First-principles data

pristine Si(001)(2×1), band of the wag of H bonded to Ge and Si (mixed with the torsion of GeH2 bonded to Ge; one mode per cell) at the reacting site after the step Ge2H6(g) → Ge2H5* + H* (at neighbouring atoms of two dimers in one row (bare Si and bare Si)), 2.4 nm² cell / DFT (PBEsol) (remark: the product may have lower forms) / ω_harm: 718 cm⁻¹
α-quartz SiO2, substitutional Sn impurity at the Si site next to interstitial H, charge -1, C1 symmetry, local vibrational mode: the highest of 2, mainly a stretch of O-H / RPBE at r2SCAN's lattice (remark: rough, as the stretch pulls hard on its neighbours) / ω_harm (72-site cell, 1 k-point): 3013 cm⁻¹
beta-Si3N4, substitutional C impurity at the N site next to a substitutional C impurity at the Si site, charge 0, Cs symmetry, local vibrational mode: the 3rd highest of 3, in a phonon gap / PBEsol at r2SCAN's lattice (remark: its lab check passed, but had no case like this; may lie within the host's longitudinal optical band) / harmonic vibrational wavenumber: 752 cm⁻¹